DFT results

Q: What does r²SCAN give for Ta4SiB (space group P4/mcc, #124)?
A: The DOS at the Fermi level is 0.34 per eV per atom.

Q: What does r²SCAN give for Hf3Fe8Ga (space group R3m)?
A: The number of electrons in occupied 5d states per Hf atom is 3.2, the centre of gravity of the occupied Hf 5d states with respect to the Fermi energy is -2.37 eV, the number of electrons in occupied 3d states per Fe atom is 6.8, the centre of gravity of the occupied Fe 3d states with respect to the Fermi energy is -2.35 eV, the number of electrons in occupied 4s states per Ga atom is 1.2 and the centre of gravity of the occupied Ga 4s states with respect to the Fermi energy is -7.01 eV.

Task: estimate the r²SCAN result for ZrNi5B2 (space group Immm, #71).
Answer: unscreened plasma energy of the conduction electrons 4.02 eV, minimum unscreened plasma energy over polarizations 3.00 eV, lowest plasmon excitation energy 10.02 eV, plasmonic quality factor −ε_1/ε_2 at 633 nm 0.27, solar energy absorption of an opaque layer 35 % and visible light transmittance of a 10 nm film 19 %

Q: What does r²SCAN give for Cs2LiIrF6 (space group Fm-3m)?
A: The valence-band separation E_v1 − E_v2 is 0.00 eV.

Task: estimate the r²SCAN+rVV10 result for Sn3PoSe8 (space group R-3m).
Answer: EFG V_zz (Sn) 0.55 ×10²¹ V/m², asymmetry parameter of the electric field gradient at Sn 0.53, EFG V_zz (Po) 1.62 ×10²¹ V/m² and asymmetry parameter of the electric field gradient at Po 0.01

Q: What does r²SCAN give for Ir2MoAl (space group P4/mmm, #123)?
A: The avg. Bader charge (Ir) is -1.61 e, the avg. Bader charge (Mo) is 0.95 e and the avg. Bader charge (Al) is 2.26 e.

Task: estimate the r²SCAN result for AgAsTeO6 (space group P-31c, #163).
Answer: EFG V_zz (Ag) -3.85 ×10²¹ V/m², asymmetry parameter of the electric field gradient at Ag 0.00, EFG V_zz (As) 1.69 ×10²¹ V/m², asymmetry parameter of the electric field gradient at As 0.00, unsigned quadrupole coupling constant (QCC) of As 12.7 MHz and highest zero-field quadrupole resonance frequency of the As nuclei 6.37 MHz

Task: estimate the r²SCAN+U result for SrCaCoF7 (space group Pnma).
Answer: net spin moment 0.0 μB per atom

Task: estimate the r²SCAN result for HfTaNb14 (space group Cmmm, #65).
Answer: imaginary part of the interband dielectric function at 0.5 eV 105, imaginary part of the interband dielectric function at 0.75 eV 36, imaginary part of the interband dielectric function at 1 eV 18, imaginary part of the interband dielectric function at 1.25 eV 16, imaginary part of the interband dielectric function at 1.5 eV 15 and imaginary part of the interband dielectric function at 2 eV 14

Task: estimate the r²SCAN result for LaYRh4Si4 (space group P4/mmm, #123).
Answer: imaginary part of the interband dielectric function at 3 eV 12 and imaginary part of the interband dielectric function at 5 eV 7.7

Q: What does r²SCAN give for RhPd2Ag (space group R-3m, #166)?
A: The formation energy per atom is 0.0 eV/atom.

Q: What does r²SCAN+rVV10 give for CsRbSiTeS2 (space group C2/m, #12)?
A: The avg. Bader charge (Cs) is 0.81 e, the avg. Bader charge (Rb) is 0.81 e, the avg. Bader charge (Si) is 2.19 e, the avg. Bader charge (Te) is -0.94 e and the avg. Bader charge (S) is -1.43 e.